DFT results

Q: What does MS-PBEl give for O4Sc2Sr (Cmcm, no. 63)?
A: The computed largest Eg near the Fermi energy is 3.300 eV and the computed E_LUMO − E_HOMO is 3.300 eV.

Q: What does PET-OMAD-S (machine-learned potential) give for a (100)-oriented AgIn4 surface (I4/m, no. 87) (3.4 Å thick)?
A: The surface formation energy is 0.62 J/m^2.

Measurements on Ta (Im-3m) find a work function of 4.2 eV (thermionic cathode).
Q: What does HSE12s give for a (311)-oriented alpha-Ta surface (6.4 Å thick)?
A: The E_vac − EF is 3.90 eV.

Q: What does HSE03+SOC give for a neutral Sn-on-Pt antisite defect (Sn_Pt) (site 1 of 2) in a sheet of Pt3S8Sn (supercell size: 36 atoms)?
A: The computed largest Eg near the Fermi energy is 2.325 eV and the computed E_LUMO − E_HOMO is 2.325 eV.

Task: estimate the MACE-MPA-0 (machine-learned potential) result for C3NbTaV (I4mm, no. 107) (remark: without LO-TO splitting).
Answer: highest-frequency Γ mode without LO–TO splitting 706 cm^-1

Q: What does PET-OMat-S (machine-learned potential) give for a (11-20)-oriented La2PPt2Sb surface (P3m1, no. 156) (6.6 Å thick)?
A: The surface formation energy is 0.95 J/m^2.

Q: What does SevenNet-0+D3(BJ) (machine-learned potential) give for CaIn4O9Sr2 (R32, no. 155)?
A: The Hill shear modulus is 42.64 GPa, the Young's modulus (Voigt–Reuss–Hill average) is 114.7 GPa, the single-crystal elastic constant C11 is 200.7 GPa, the single-crystal elastic constant C12 is 109.0 GPa, the single-crystal elastic constant C13 is 69.85 GPa and the single-crystal elastic constant C33 is 212.2 GPa.

Task: estimate the DFT-PBEsol result for Mg-site Cd (Cd_Mg) in Ga3MgY4 (P4/mmm, no. 123) (1/4 substitution).
Answer: substitution energy -0.55 eV

Q: What does PET-OMAD-S (machine-learned potential) give for a (101)-oriented PScTi surface (P4/nmm, no. 129) (13.1 Å thick)?
A: The surface formation energy is 1.99 J/m^2.

Q: What does hybrid DFT (HSE06) give for a (100)-oriented FrLiPo surface (P4/nmm, no. 129) (10.3 Å thick)?
A: The EA is 2.14 eV.

Q: What does HSEsol give for the (001) surface of Zr2InN (Cmcm) (6.9 Å film)?
A: The E_vac − EF is 3.51 eV.

Task: estimate the rev-vdW-DF2 result for a neutral missing Al atom (v_Al) (site 3 of 3) in Al3W (Pmm2, no. 25) (supercell size: 32 atoms).
Answer: electronic DOS in a window of about ±0.4 eV centered on the Fermi energy 0.366 states/eV per atom

Task: estimate the rev-vdW-DF2 result for the (110) surface of PbClBr (Pnma) (7.8 Å film).
Answer: ionization potential 6.91 eV

Task: estimate the DFT-PBEsol result for a (001) film of ErTiGe (about 8 Å thick, with Gd for the outermost Er).
Answer: electronic DOS in a window of about ±0.2 eV centered on the Fermi energy 0.786 states/eV per atom, spin polarisation in the vicinity of the Fermi level 25.13 % and maximum local spin moment 6.957 Bohr magnetons

Q: What does hybrid DFT (HSE06) give for Al5NiPd4 (P4/mmm, no. 123)?
A: The computed E_gap is 0.00 eV.

Task: estimate the vdW-DF3-opt1 result for vanadium-site Hf (Hf_V) in Ru2VZn (P4/mmm, no. 123) (dopant: Hf, 25%).
Answer: electronic DOS in a window of about ±0.4 eV centered on the Fermi energy 0.779 states/eV per atom